C<sub>14</sub>H<sub>24</sub>Cl<sub>12</sub>MnN<sub>8</sub>Nb<sub>6</sub> [No. 225] was studied in r²SCAN+rVV10 and HSE06, where its low-frequency dielectric constant equals 4.6. Within r2SCAN meta-GGA, HfSr<sub>6</sub>O<sub>8</sub> [No. 225] is found to have a frequency of the strongest Raman-active phonon of 329 1/cm, an area % of the strongest Raman peak of 67, a scattering efficiency of the strongest Raman-active phonon of 16 ×10⁻⁹ per cm per sr, a total Raman scattering efficiency of 24 ×10⁻⁹ per cm per sr and a mean optical dielectric constant of 3.36. ZnCuYP<sub>2</sub> [No. 156] (for T = 300 K) was studied in r2SCAN meta-GGA, where its median heat-carrier speed in the most thermally conductive direction equals 2.1 km/s and its median lifetime of the phonons responsible for heat conduction along the easiest heat-flow direction equals 13 ps. Within r²SCAN+U, Mg2NiO3 [P-3m1] (at 600 K) is found to have a single-grain lattice thermal conductivity κ<sub>l</sub> (a axis, 100 nm grain) of 9.8 W/(m·K), a lattice thermal conductivity along the b axis within a single 100 nm grain of 9.8 W/(m·K) and a c-axis κ<sub>ph</sub> within one 100 nm crystallite of 5.4 W/(m·K). CaSi<sub>7</sub>N<sub>10</sub> [No. 7] was studied in r2SCAN meta-GGA, where its average volume per atom equals 11.8 A^3/atom. Within r²SCAN+U, NiMgF<sub>5</sub> [No. 14] (for T = 300 K) is found to have a single-grain lattice thermal conductivity κ<sub>l</sub> (a axis, 100 nm grain) of 2.7 W/(m·K), a lattice thermal conductivity along the b axis within a single 100 nm grain of 3.2 W/(m·K) and a c-axis κ<sub>ph</sub> within one 100 nm crystallite of 2.3 W/(m·K). DyLiS<sub>2</sub> [No. 166] was studied in r2SCAN meta-GGA, where its upper limit of the phonon spectrum equals 360 1/cm, its highest long-wavelength LO phonon frequency ω<sub>LO</sub> equals 360 1/cm, its average phonon frequency equals 189 1/cm, its Debye temperature θ<sub>D</sub> from the average phonon frequency equals 363 K, its largest phonon DOS gap equals 0 1/cm and its zero-point energy correction equals 35.2 meV atom⁻¹. K3Ta(O2)4 [I-42m] was studied in r2SCAN meta-GGA, where its electron Fröhlich parameter α<sub>e</sub> equals 8.31, its hole–LO-phonon Fröhlich coupling α<sub>h</sub> equals 14.1 and its average ħω_LO equals 27 meV. Within r2SCAN meta-GGA, ScMnZnS<sub>4</sub> [No. 74] is found to have an rms displacement u<sub>rms</sub> of Sc along [100] at T = 298 K of 0.093 Å, a root-mean-square displacement of scandium atoms along b at 298 K of 0.107 Å, a r.m.s. amplitude of thermal vibration of Sc along the c-axis at T = 298 K of 0.099 Å, an rms displacement u<sub>rms</sub> of S along [100] at T = 298 K of 0.099 Å, a root-mean-square displacement of sulfur atoms along b at 298 K of 0.103 Å and a r.m.s. amplitude of thermal vibration of S along the c-axis at T = 298 K of 0.093 Å. HgCu<sub>2</sub>SiSe<sub>2</sub>S<sub>2</sub> [No. 42] was studied in r2SCAN meta-GGA, where its relative change in cell parameter a (%) for a relative volume change of 1% equals 0.36, its per cent change in b-axis length for a unit-cell volume change of 1 per cent equals 0.27 and its axial strain ε<sub>c</sub> (%) at a volume strain of 1% equals 0.37. Within PBEsol + SOC, Al<sub>2</sub>PtHf<sub>6</sub> [No. 189] is found to have an electrical resistivity at 300 K of 100.0 μΩ cm. Within r²SCAN and r²SCAN+rVV10, Sc<sub>3</sub>Cu<sub>2</sub>CsTe<sub>6</sub> [No. 12] is found to have a max. polar LO freq. of 265 1/cm.